DFT results

* SrLa$_4$Ag$_5$ in P4/mmm, tetragonal, (110) slab, 10.7 Å slab: AM05 (remark: doubtful: the cells may differ in a second way, such as a distortion that only some of them made, so their differences needn't come from the stated change) electron work function 1.96 eV